Simulation summary

Cr on the Hf site (Cr_Hf) in hafnium dioxide (P42/nmc) was studied in HSE (remark: this charge state isn't settled), where its dNN(Cr–O) at q = +2 equals 1.64 Å, its Cr off-site displacement, q = +2 equals 0.00 Å, its dNN(Cr–O) at q = +1 equals 1.71 Å, its Cr off-site displacement, q = +1 equals 0.00 Å, its dNN(Cr–O) at q = 0 equals 1.81 Å and its Cr off-site displacement, q = 0 equals 0.02 Å. Cr on the Zn site (Cr_Zn) in IGZO (R3m) was studied in DD-RSH-CAM, where its dNN(Cr–O) at q = +1 equals 1.90 Å and its Cr off-site displacement, q = +1 equals 0.19 Å. Cr on Ti's site in rutile TiO2 (P42/mnm) was studied in HSE, where its dNN(Cr–O) at q = +2 equals 1.63 Å, its Cr off-site displacement, q = +2 equals 0.28 Å, its dNN(Cr–O) at q = +1 equals 1.61 Å, its Cr off-site displacement, q = +1 equals 0.25 Å, its dNN(Cr–O) at q = 0 equals 1.88 Å and its Cr off-site displacement, q = 0 equals 0.02 Å. Cr on Zr's site in monoclinic ZrO2 (P21/c) was studied in r²SCAN, where its dNN(Cr–O) at q = +2 equals 1.67 Å, its Cr off-site displacement, q = +2 equals 0.26 Å, its dNN(Cr–O) at q = -2 equals 1.96 Å and its Cr off-site displacement, q = -2 equals 0.50 Å. Cr on the Nb site (Cr_Nb) in ferroelectric LN was studied in HSE, where its dNN(Cr–O) at q = +1 equals 1.62 Å, its Cr off-site displacement, q = +1 equals 0.05 Å, its dNN(Cr–O) at q = 0 equals 1.62 Å, its Cr off-site displacement, q = 0 equals 0.06 Å, its dNN(Cr–O) at q = -1 equals 1.78 Å and its Cr off-site displacement, q = -1 equals 0.05 Å. Within DD-RSH-CAM, Cr on the Hf site (Cr_Hf) in hafnium zirconate (P21) (an ordered alloy) is found to have a dNN(Cr–O) at q = +1 of 1.86 Å, a Cr off-site displacement, q = +1 of 0.34 Å, a dNN(Cr–O) at q = 0 of 1.78 Å, a Cr off-site displacement, q = 0 of 0.26 Å, a dNN(Cr–O) at q = -1 of 1.94 Å and a Cr off-site displacement, q = -1 of 0.28 Å. Interstitial Cr in MgAl2O4 spinel (Fd-3m) was studied in r²SCAN, where its dNN(Cr–O) at q = +4 equals 1.82 Å, its dNN(Cr–O) at q = +3 equals 1.94 Å, its dNN(Cr–O) at q = +2 equals 1.93 Å, its dNN(Cr–O) at q = +1 equals 1.90 Å, its dNN(Cr–O) at q = 0 equals 1.94 Å and its dNN(Cr–O) at q = -1 equals 1.93 Å. Within r²SCAN, Cr at an interstitial site (Cr_i) in macedonite (lead titanium oxide) is found to have a dNN(Cr–O) at q = +5 of 1.81 Å, a dNN(Cr–O) at q = +4 of 1.87 Å, a dNN(Cr–O) at q = +3 of 1.90 Å and a dNN(Cr–O) at q = +2 of 1.93 Å. Cr on the Ge site (Cr_Ge) in alpha-quartz germanium oxide (P3121) was studied in DD-RSH-CAM, where its dNN(Cr–O) at q = -1 equals 1.84 Å and its Cr off-site displacement, q = -1 equals 0.17 Å. Cr on the Ta site (Cr_Ta) in B-tantalum(V) oxide (C2/c) was studied in DD-RSH-CAM, where its dNN(Cr–O) at q = -2 equals 1.90 Å and its Cr off-site displacement, q = -2 equals 0.13 Å.